Computed values

CdBe4Te5 (space group I-4) by DFT-r2SCAN => theoretical density 5.26 g cm⁻³, energy relative to the most stable decomposition products 26 meV atom⁻¹, crystal binding energy relative to isolated atoms 3.22 eV per atom
orthorhombic HgYCsTe₃ (space group Cmcm) by r2SCAN+rVV10 => theoretical density 6.06 g cm⁻³, energy relative to the most stable decomposition products -25 meV atom⁻¹, crystal binding energy relative to isolated atoms 3.41 eV per atom
rhombohedral nickel stannate (NiSnO₃) (space group R3c) by r2SCAN+U => theoretical density 6.79 g cm⁻³, energy relative to the most stable decomposition products 22 meV atom⁻¹
monoclinic AgTl₃Te₂ (space group P2₁/c) by r2SCAN+rVV10 => theoretical density 8.80 g cm⁻³, energy relative to the most stable decomposition products -2 meV atom⁻¹, crystal binding energy relative to isolated atoms 2.81 eV per atom
monoclinic TaZrS₄ (space group P2/m) by optB86b-vdW => theoretical density 5.38 g cm⁻³, energy relative to the most stable decomposition products 35 meV atom⁻¹, electronic DOS g(EF) 0.36 per eV per atom
monoclinic ZnBi₄O₉ (space group P2/c) by DFT-r2SCAN => theoretical density 8.60 g cm⁻³, energy relative to the most stable decomposition products 64 meV atom⁻¹, crystal binding energy relative to isolated atoms 3.67 eV per atom
orthorhombic lithium metathiogermanate (Li₂GeS₃) (space group Cmc2₁) by DFT-r2SCAN => theoretical density 2.47 g cm⁻³, energy relative to the most stable decomposition products -20 meV atom⁻¹, crystal binding energy relative to isolated atoms 3.68 eV per atom
monoclinic RuYO₄ (space group Pc) by DFT-r2SCAN => theoretical density 5.85 g cm⁻³, energy relative to the most stable decomposition products 60 meV atom⁻¹, crystal binding energy relative to isolated atoms 5.87 eV per atom
orthorhombic CrSI (space group Pmmn) by DFT-r2SCAN => theoretical density 4.34 g cm⁻³, energy relative to the most stable decomposition products 2 meV atom⁻¹, crystal binding energy relative to isolated atoms 3.44 eV per atom
orthorhombic MgLa₂O₂Se₂ (space group Ibam) by DFT-r2SCAN => theoretical density 5.26 g cm⁻³, energy relative to the most stable decomposition products 87 meV atom⁻¹, crystal binding energy relative to isolated atoms 5.72 eV per atom
TaRh (space group P4/mmm) by DFT-PBEsol => theoretical density 15.33 g cm⁻³, energy relative to the most stable decomposition products 11 meV atom⁻¹, electronic DOS g(EF) 0.72 per eV per atom
Ta11IrSi24 (space group C2) by DFT-r2SCAN => theoretical density 9.23 g cm⁻³, energy relative to the most stable decomposition products 47 meV atom⁻¹, crystal binding energy relative to isolated atoms 6.17 eV per atom, electronic DOS g(EF) 0.25 per eV per atom